DFT results

A recoiling N atom in Si3N4 (β-Si3N4 structure, off the threefold axes, bonded to 3 Si, 182-atom cell at 0 K, kicked about 3° off [11-20], 60° from pointing at a bonded neighbour, on a line that passes 1.4 Å from the N atom 2.5 Å ahead, one trajectory after a recoil of 24.8 eV) was studied in RPBE on r2SCAN geometries (remark: not checked against measurements), where its stored defect energy after relaxation equals 9.51 eV.

A recoiling Al atom in Al2O3 (corundum structure, bonded to 6 O, 190-atom cell at 0 K, kicked about 3° off [0001], 46° from pointing at a bonded neighbour, on a line that passes 0.1 Å from the Al atom 2.6 Å ahead, one trajectory after a recoil of 27.1 eV) was studied in PBEsol on r2SCAN geometries (remark: not checked against measurements), where its stored defect energy after relaxation equals 2.27 eV.